1. ordered AlP₀.₅As₀.₅ (P3m1), uniaxial [0001] strain of -1.5%: SevenNet-0+D3(BJ) (machine-learned potential) cell volume per atom 21.4 A^3/atom
2. BaSrCdAs2 (Cmc21): DFT-PBEsol (remark: doubtful) static relative permittivity 18.3
3. Y₆Cu₂AlIn₃ (I4mm): DFT-PBEsol formation energy -0.42 eV per atom
4. Mg₃ZnSi₂O₈ (P-3m1): DFT-r2SCAN lowest optical-branch frequency at the BZ center (negative for an imaginary mode) 131.1 1/cm, lattice thermal conductivity at 300 K, averaged over x, y and z 4.683 W/m-K, κ_L perpendicular to c at 300 K 3.372 W/m-K, c-axis component of the lattice thermal conductivity tensor at 300 K 7.306 W/m-K, direction-averaged lattice contribution to the thermal conductivity at 300 K with every element isotopically pure 4.778 W/m-K